Computed values

With PET-OMat-S (machine-learned potential), we obtain for AgIn4 [I4/mmm] (remark: doubtful: it relaxed to a cell whose proportions differ from the given one's by over 8%) a shear modulus (Hill average) of 5.26 GPa, a Young's modulus (Hill average) of 15.06 GPa, an elastic constant C11 of 52.13 GPa, an elastic constant C12 of 29.39 GPa, an elastic constant C13 of 30.24 GPa and an elastic constant C33 of 48.75 GPa.

Calculations on In5GaP6 [Pm] with PET-OMat-S (machine-learned potential) yield a shear modulus (Hill average) of 32.59 GPa and a Young's modulus (Hill average) of 82.91 GPa.